| Formula | Case | Method | Remark | Etch product desorption energy [eV] |
|---|---|---|---|---|
| MgF2(110) surface | reaction Mg(C2H5)* + F* → Mg vacancy + MgF(C2H5)(g) at a top Mg atom (originally bonded to 5 F), 1.58 nm² cell | RPBE//r2SCAN+rVV10 | not checked against measurements | 2.57 |